Computed values

C4Nb2TaTi [P2/m, No. 10] by optB86b-vdW → density of electronic states g(E) within roughly 0.4 eV on either side of the Fermi level 0.341 states/eV per atom
S8TaW3 [Pmm2, No. 25] by r2SCAN+D3(BJ) → density of electronic states g(E) within roughly 0.4 eV on either side of the Fermi level 0.200 states/eV per atom
CGe3Si4 [Amm2, No. 38], P-for-Ge substitution (site 2 of 2), 1 in every 12 substituted by TPSS → density of electronic states g(E) within roughly 0.4 eV on either side of the Fermi level 0.127 states/eV per atom
HgO3Ta [Pm-3m, No. 221], neutral Ta-site vacancy, 40 atoms per supercell by GGA-PBE (remark: doubtful) → density of electronic states g(E) within roughly 0.4 eV on either side of the Fermi level 0.110 states/eV per atom
B4N2AsP [P1] by GFN1-xTB (tight binding) → density of electronic states g(E) within roughly 0.4 eV on either side of the Fermi level 0.164 states/eV per atom
GeSb2Te4 [R-3m], In substituting for Ge, 1 in 4 by rev-vdW-DF2 → density of electronic states g(E) within roughly 0.4 eV on either side of the Fermi level 0.448 states/eV per atom
ordered PdSe1.5S0.5 [Pc, No. 7] by LDA (remark: doubtful) → density of electronic states g(E) within roughly 0.4 eV on either side of the Fermi level 0.229 states/eV per atom
alpha-MnS [Fm-3m, No. 225], Se-for-S substitution, 1 in every 16 substituted by GGA-PBE (remark: not the ground state) → density of electronic states g(E) within roughly 0.4 eV on either side of the Fermi level 0.539 states/eV per atom, spin polarisation near the Fermi level -5.85 %, total spin moment per cell 72.34 Bohr magnetons, largest single-site spin moment (m_max) 4.045 Bohr magnetons